Simulation summary

compound	system	theory	remark	lattice kinetic energy of the slab at time 90.5 fs [eV]
bare W(100)	one impact of a neutral 8 eV He atom, incident along the normal, on a line that passes 0.93 Å from W at the top and 1.44 Å from W 1.5 Å below the top, slab at 0 K, depths below the host's highest atom, negative above it	r2SCAN molecular dynamics	one trajectory, not a mean	0.11